At the sX-LDA level, RbBe4As3 (P4/mmm) shows a theoretical band gap of 0.81 eV. At the PBEsol+DMFT level, NiIr3Ga4 (Im-3m) shows a theoretical band gap of 0.00 eV. At the hybrid DFT (HSE06) level, Cd5MgSSe5 (P3m1, no. 156) shows a theoretical band gap of 1.76 eV. At the WC level, B2 TiRu (Pm-3m, no. 221) shows a theoretical band gap of 0.00 eV. Experiment gives it a band gap of 0 eV (B2, a metal, no gap). At the hybrid DFT (HSE06) level, BaYCuTe2Se (Cmc21, no. 36) shows a theoretical band gap of 1.35 eV. According to DD-r²SCANH, C24H12B2N4S4 (P-1, no. 2) (at 1 GPa) (remark: doubtful: the k-mesh, or the interpolation on it, may be too coarse) has a theoretical band gap of 1.39 eV. According to PBEsol+DMFT, PbMn2Cl6 (P-31m, no. 162) (+2% uniaxial strain along [0001]) has a theoretical band gap of 4.16 eV. At the rVV10 level, C4H6N6O3 (C2/c) (+2.4% biaxial strain in the (001) plane) shows a theoretical band gap of 2.18 eV. At the hybrid DFT (HSE06) level, Sc2YAlN4 (P4mm) shows a theoretical band gap of 1.04 eV. At the r²SCAN0 level, CsSbN2 (Fd-3m, no. 227) shows a theoretical band gap of 2.38 eV. According to vdW-DF2, H8TiN2F6 (P-3m1) (at 3 GPa) has a theoretical band gap of 4.58 eV. According to hybrid DFT (HSE06), RbPbCl3 (R-3c) has a theoretical band gap of 3.35 eV.